Simulation summary

| compound | space group | method | remark | energy of mixing ΔE_mix (reference states: Ga2Se3 and Ga2Te3, both in space group C2/m) [meV/atom] |
|---|---|---|---|---|
| ordered Ga2Te2.5Se0.5 | Cm | vdW-DF2 | doubtful: the cell and its end members may not have kept one structure | 13.20 |